Calculated properties

crystal; symmetry; system; functional; remark; result
polar orthorhombic (Pca21) HfO2 with Lu on 6.25% of the cation sites and Nb on 6.25% of the cation sites; -; cell and ions relaxed to zero stress, single Hf28Lu2Nb2O64 SQS cell, single-domain state, 1 along the long axis, 3 along P measured from the fluorite phase; HSE06; not checked against measurements; "piezoelectric tensor element e33 -1.31 C/m²; piezoelectric tensor element e31 -2.08 C/m²; piezoelectric tensor element e32 -1.49 C/m²; piezoelectric tensor element e15 -0.34 C/m²; piezoelectric tensor element e24 0.59 C/m²"
amorphous HfO2 with 6.7 OH per nm²; -; "reaction [C6H5N]H* + Hf(NEtMe)4 → [C6H5N]Hf(NEtMe)3* + HNEtMe (Hf(NEtMe)4 = tetrakis(ethylmethylamido)hafnium) at a full inhibitor layer of aniline (bound by aniline + OH* → C6H6N* + H2O; 4.2 per nm²), less one molecule per cell,, 1.19 nm² cell, gas at 10 Pa"; transition-state theory on rev-vdW-DF2//r²SCAN+rVV10; "not checked against measurements; one patch of a glass that a learned potential made; with estimated vibrations"; "Arrhenius activation energy for desorption of the gaseous product at 250 °C 0.03 eV; log10 of the desorption rate constant of the gaseous product in s⁻¹ at 250 °C 12.7; log10 of the reaction probability at 250 °C -11.5"
amorphous TiO2 with 4.1 OH per nm²; -; reaction OH* + aniline → NHPh* + H2O, 1.46 nm² cell, gas at 10 Pa; transition-state theory on optB88-vdW//r²SCAN+rVV10; "not checked against measurements; one patch of a glass that a learned potential made"; "Arrhenius activation energy for desorption of the gaseous product at 250 °C 0.65 eV; log10 of the desorption rate constant of the gaseous product in s⁻¹ at 250 °C 9.4"
ordered Hf0.5Zr0.5O2; No. 7; C–Mg complex (C_O–Mg_Hf), polar orthorhombic phase, Hf and Zr in alternate (001) planes, charge +2, on the O site with 2 Hf at 2.04 to 2.13 Å and 1 Zr at 2.17 Å, atom: C with 2 O at 1.30 to 1.33 Å, 1 Hf at 2.34 Å and 1 Mg at 2.34 Å, part of the defect; PBEsol ΔSCF on r²SCAN geometries; "such values missed their lab check; less sure, as charge may have moved towards the hole"; C 1s BE shift referenced to the carbon-on-oxygen defect with charge -2 7.75 eV
an interstitial O2 molecule in amorphous Ga-Zn oxide (Ga:Zn = 1:1); -; at a site beside a void where it rests at charge 0 as a triplet O2 molecule, with O bonded to no metal, and O bonded to no metal; HISS; "a learned potential made the glass; not checked against measurements, and a related check on crystals missed; one site in one model; includes a lasting rearrangement of the glass"; correlation energy U -0.90 eV
excess Cs atom dissolved in fluorosilicate glass (SiOF) at 7% F; -; q = +1, cell-to-cell mean; r²SCAN; the glass is a bond-switching model; "Bader charge of Cs at the start of migration 0.95 e; M_tot at the migration IS 0 Bohr magnetons; d_NN(Cs) in the initial state of migration 3.03 Å; host strain energy at the start of the migration path 0.19 eV"
bare Pt(111); -; "tetrakis(dimethylamido)hafnium adsorbed on a full inhibitor layer of (dimethylamino)trimethylsilane (bound by SiMe3(NMe2) → SiC5H14N* + ½ H2; 1.8 per nm²), less one molecule per cell,, 1.67 nm² cell, gas at 10 Pa"; transition-state theory on optB88-vdW//r²SCAN+rVV10; "not checked against measurements; with estimated vibrations"; log10 of the equilibrium fractional coverage of the molecular (non-dissociated) precursor state at 250 °C, ignoring its reactions 0.0
shorted SrMoO3(001)/BaTiO3(001)/SrMoO3(001) MFM stack (tetragonal P4mm ferroelectric, SrO electrode termination); -; 17 cation planes thick, ending in TiO2, cubic perovskite SrMoO3 strained to fit the film, abrupt single-domain model, planes counted from the interface that the polarization points away from; r²SCAN+rVV10; not checked against measurements; "out-of-plane polar shift between the cation and anion sublattices at cation layer 7 0.11 Å; out-of-plane polar shift between the cation and anion sublattices at cation layer 8 0.09 Å; out-of-plane polar shift between the cation and anion sublattices at cation layer 9 0.11 Å; out-of-plane polar shift between the cation and anion sublattices at cation layer 10 0.08 Å; out-of-plane polar shift between the cation and anion sublattices at cation layer 11 0.10 Å; out-of-plane polar shift between the cation and anion sublattices at cation layer 12 0.08 Å"
Cl/Mo(110) with 14.3 Cl atoms nm⁻² adsorbed on the originally clean surface; -; reaction Cl(g) → Cl(surface), 0.84 nm² surface cell; r²SCAN+rVV10; "this method missed its lab check; a rebuilt layer, which a real surface needn't reach"; ΔE_r averaged over coverage from 0 to this value -3.62 eV
oxygen vacancy (V_O) in amorphous indium gallium zinc oxide with In:Ga:Zn = 2:1:1; -; 171-atom supercell, sample 3; DD-PBE0 + transition-state theory with r²SCAN prefactors; "a learned potential made the glass; not checked against measurements"; "log10 defect diffusivity (cm²/s), 100 °C, E_F at conduction band minimum, trapping at q = 0 -18.8; log10 defect diffusivity (cm²/s), 200 °C, E_F at conduction band minimum, trapping at q = 0 -14.9; log10 defect diffusivity (cm²/s), 300 °C, E_F at conduction band minimum, trapping at q = 0 -12.4; log10 defect diffusivity (cm²/s), 400 °C, E_F at conduction band minimum, trapping at q = 0 -10.6"
an isolated pair of neutral Nb and Cs atoms; -; lowest electronic state found, head-on collision, by centre-of-mass energy; scalar-relativistic CCSD(T); "not checked against measurements; less sure, as one determinant describes the pair poorly"; "apsis of the collision at 1 eV 2.308 Å; apsis of the collision at 3 eV 2.110 Å; apsis of the collision at 10 eV 1.847 Å"
homogeneous gas reaction in which Al(CH3)2Cl and BH3 swap ligands to yield AlH(CH3)2 and BH2Cl; -; -; collision-limit rate theory on CCSD(T)//ωB97X-D3(BJ); "not checked against measurements; no saddle was found, and the real rate may be far lower"; "log10 of an upper bound on the high-pressure-limit rate coefficient in cm³ molecule⁻¹ s⁻¹ at 100 °C -19.2; log10 of an upper bound on the high-pressure-limit rate coefficient in cm³ molecule⁻¹ s⁻¹ at 200 °C -16.9; log10 of an upper bound on the high-pressure-limit rate coefficient in cm³ molecule⁻¹ s⁻¹ at 300 °C -15.4; log10 of an upper bound on the high-pressure-limit rate coefficient in cm³ molecule⁻¹ s⁻¹ at 400 °C -14.3"
gaseous Ge(SiH3)3; -; name: tris(silyl)germanium; binary-encounter-Bethe (BEB) theory on Hartree-Fock orbitals with an ωB97M-V threshold; not checked against measurements; "total ionisation cross section σ_ion for 50 eV electrons 17.0 Å²; total ionisation cross section σ_ion for 70 eV electrons 16.8 Å²; total ionisation cross section σ_ion for 100 eV electrons 15.4 Å²; total ionisation cross section σ_ion for 200 eV electrons 11.2 Å²; total ionisation cross section σ_ion for 500 eV electrons 6.13 Å²; total ionisation cross section σ_ion for 1000 eV electrons 3.61 Å²"
second transition state for Si-N bond cleavage in the silicon nitride cluster model Si(OH)3-NHSiF3 by H3PO4 in water; -; "3 further explicit waters, etchant at 1 mol/L, associative path; at this point: H transfer"; ωB97M-V/SMD//B3LYP-D4; -; "WBI(Si–N_leaving) 0.71; partial charge on the central Si from IAO population analysis 1.85 e; intrinsic atomic orbital (IAO) charge of the departing nitrogen -1.21 e"
thallium monotelluride; No. 140; structure optimized with r2SCAN; PBEsol + Boltzmann transport with a constant mean free path; "the same calculation in r2SCAN missed its lab check; without dispersion, so weakly bound layers or chains may lie too far apart; so anisotropic that a polycrystal's value can lie far from the mean"; "Hall carrier density at 295 K from the absolute value of the average Hall coefficient 0.622 ×10²² cm⁻³; Hall mobility at 295 K normalized to a 1 nm mean free path 1.91 cm² V⁻¹ s⁻¹"
one absorbed water molecule (undissociated or split into a hydroxyl pair) in an amorphous oxide with cation ratio In:Ga:Zn = 1:3:6; -; charge 0, as two hydroxyls, with O bonded to Zn at 2.01 Å, Zn at 2.22 Å, In at 2.28 Å, and O bonded to Ga at 2.06 Å, In at 2.17 Å, In at 2.20 Å; r²SCAN; a learned potential made the glass; "highest defect-mode frequency in the harmonic, fixed-host approximation 3297 cm^-1; ⟨q_Bader⟩ of those O atoms -1.31 e"
amorphous SiN:H containing 20 at.% hydrogen (modeled as Si44N62H26); -; reaction Si-H + H2 → Si-H + H2 of one molecule with one Si-H bond, one typical 1.47 Å Si–H bond, bonded neighbours: 1 H and 3 N for the target Si, 1 Si for the outgoing H; r²SCAN+rVV10; "the glass is a bond-switching model; an exchange, so it measures only a rearrangement of the glass"; zero-point energy correction to the energy of reaction (from the gas-phase molecule and the empty glass, with the by-product released as free gas) 0.00 eV
substitutional C at the Ti site 3.8 Å below the Si/Ti-terminated Ti5Si3(0001) surface; -; relaxed C position: off-site; BEEF-vdW on rescaled rev-vdW-DF2 geometries; the same calculation in rev-vdW-DF2 missed its lab check on pure metals; ΔE_f(C_Ti) vs. CH4(g) − 2 H2(g) and solid Ti 5.24 eV
F–Sr pair (neutral atoms, isolated); -; lowest potential curve found, separated-atom asymptote set to zero; scalar-relativistic Hartree-Fock; not checked against measurements; "interaction potential at an internuclear distance of 1 Å 51.65 eV; interaction potential at an internuclear distance of 1.1 Å 31.97 eV; interaction potential at an internuclear distance of 1.2 Å 19.78 eV; interaction potential at an internuclear distance of 1.3 Å 11.74 eV; interaction potential at an internuclear distance of 1.4 Å 6.202 eV; interaction potential at an internuclear distance of 1.5 Å 2.340 eV"
Cu–Sr pair (neutral atoms, isolated); -; lowest state found, repulsive part of V(R), classical collision of moving Sr with stationary Cu, lab-frame projectile energy; scalar-relativistic r²SCAN; not checked against measurements; "stopping cross section due to elastic nuclear collisions at 238 eV 445 eV Å²; stopping cross section due to elastic nuclear collisions at 714 eV 837 eV Å²; stopping cross section due to elastic nuclear collisions at 2379 eV 1590 eV Å²; stopping cross section due to elastic nuclear collisions at 7137 eV 2490 eV Å²"
the gas-phase reaction Ru(Me-amd)2(CO)2 + NH3 → Ru(NH2)(Me-amd)(CO)2 + HMe-amd; -; Me-amd: N,N'-dimethylacetamidinato; transition-state theory on PBE0-D3(BJ); "not checked against measurements; the saddle lies below the separated products; the reactants first form a complex; the barrier from the reactants' complex may be much higher"; "log10 of the rate per molecule in s⁻¹ at a co-reactant partial pressure of 100 Pa and 200 °C -3.3; log10 of the rate per molecule in s⁻¹ at a co-reactant partial pressure of 100 Pa and 300 °C -1.1; log10 of the rate per molecule in s⁻¹ at a co-reactant partial pressure of 100 Pa and 400 °C 0.5"
Al(CH3)2Cl/Al3Ta(110) (Al-terminated); -; -; detailed balance with unit sticking on RPBE//rev-vdW-DF2; the same calculation in rev-vdW-DF2 missed its lab check on binding energies; "log10 k_des(200 °C) in s⁻¹ 12.1; log10 k_des(300 °C) in s⁻¹ 13.1; log10 k_des(400 °C) in s⁻¹ 13.7"
non-crystalline In–Ga–Zn oxide with [In]:[Ga]:[Zn] = 1:3:2; -; "O atom (bonded to 1 Ga and 3 Zn; to 1 Ga and 2 Zn without the defect; 2.36 Å from the defect) at interstitial H (charge +1; as a hydroxyl; nearest metals Zn at 2.4 Å, In at 2.4 Å, Zn at 2.5 Å, Zn at 2.7 Å and Zn at 2.7 Å)"; LAK on r²SCAN geometries; "such values missed their lab check; a learned potential made the glass"; C_Q (e²qQ/h) of ¹⁷O -3.34 MHz
bare TiN(100) versus amorphous SiO2 with 4.1 OH per nm²; -; "initial uptake of WF6 after the inhibitor bis(dimethylamino)dimethylsilane (100 Pa; a layer with a one-molecule gap in each cell wherever it stays), precursor at 10 Pa"; transition-state theory on r²SCAN+rVV10 (no better than guessing on published processes); "this method missed its lab check on sticking probabilities; first steps on ideal surfaces, not a film's selectivity; one patch of a glass that a learned potential made; the slab has a lower form; this approach missed its lab check on selectivity"; log₁₀ of the uptake selectivity ratio, TiN(100) over SiO2, at 250 °C 8.8
SiH3Cl* → SiH2Cl* + H* on Co/Si-terminated CoSi(100); -; -; rev-vdW-DF2; not checked against measurements; reaction energy at infinite separation of the adsorbed species -0.18 eV
wurtzite gallium mononitride; No. 186; K interstitial (K_i); DD-RSH-CAM + a hydrogenic model with r²SCAN's band mass; "a lower state may be missing; this method missed its lab check"; "(+1/0) donor level above the valence band 3.61 eV; (+1/0) donor level below the conduction band 0.03 eV"
amorphous In-Ga-Zn oxide (In:Ga:Zn = 5:1:6); -; In atom (bonded to 5 O at 2.04 to 2.41 Å), defect-free, quenched sample 3; r²SCAN with semicore states; "such values missed their lab check, which had only other elements; a learned potential made the glass"; C_Q (e²qQ/h) of ¹¹⁵In -370 MHz
Br-precovered (8.8 atoms/nm²), Si-terminated C54-TiSi2(111) with adsorbed SiH4; -; surface cell area 1.36 nm²; rev-vdW-DF2; "the surface itself rearranges; the layer rearranges into a lower form than its reference; the layer has a lower arrangement that the search missed; the search may have missed a lower arrangement of the layer; may include a further rebuilding of the surface; the layer is metastable"; "Bader net charge Q_ads 0.00 e; adsorbate-induced work function change 0.00 eV; ω_max of the adsorbate (harmonic) 2181 cm^-1"
sp²-bonded amorphous phase of BN; -; one Ne atom, most favorable site in one cell, center to nearest glass atom 3.02 Å before insertion, shortest contact after insertion 3.03 Å for Ne–B; r²SCAN on r²SCAN+rVV10 geometries; "not checked against measurements; the glass is a bond-switching model"; energy of solution from the gas phase (negative if energetically favourable) -0.07 eV
w-Ga0.75Sc0.25N:Al with Al at 16.7% of cation sites; -; zero external stress, random alloy modelled by one Ga28Sc12Al8N48 SQS, no domain walls; PBEsol; not checked against measurements; "piezoelectric tensor element e33 1.66 C/m²; piezoelectric tensor element e31 -0.55 C/m²; piezoelectric tensor element e15 -0.27 C/m²; e31,eff of a substrate-clamped thin film -1.34 C/m²"
Cu(acac)2 adsorbed on Al-terminated θ-CuAl2(001) precovered with 1.6 acac per nm²; -; 1.83 nm² cell, acac: acetylacetonate; rev-vdW-DF2; "the surface itself rearranges; the layer rearranges into a higher form than its reference, and a lower one may exist; it may split as it lands"; "shortest bond from adsorbate Cu to surface Cu 2.38 Å; d(Cu_ads–Al_surf), shortest 2.51 Å; d(C_ads–Al_surf), shortest 2.07 Å; d(O_ads–Al_surf), shortest 1.81 Å; d_max(C-C) within the adsorbate 1.54 Å; r_max(C–O), adsorbate-internal bonds 1.52 Å"
the gas-phase dissociative ionization e⁻ + FeOBr2 → FeOBr + Br⁺ + 2 e⁻; -; -; CCSD(T)//ωB97X-D3(BJ); "not checked against measurements; some of this molecule's thresholds have a large triples correction"; thermodynamic energy threshold E_thr at 0 K 13.41 eV